Task: estimate the HSE06 hybrid DFT result for a sheet of SnSSe (remark: doubtful).
Answer: E_vac − E_VBM 6.48 eV